Calculated properties

Within LDA, PtNbTe4 [P2/m] (remark: doubtful: it includes the strain energy of another functional's geometry) is found to have a formation enthalpy of -0.27 eV/atom. ordered TaAs0.5P0.5 [Imm2] was studied in PET-OMat-S (machine-learned potential), where its formation enthalpy equals -0.72 eV/atom. Ga2Pt4CuRe [R-3m] was studied in PET-OMat-S (machine-learned potential), where its formation enthalpy equals -0.11 eV/atom. GaMg3P [Pm-3m] was studied in GGA-PBEsol, where its formation enthalpy equals -0.02 eV/atom.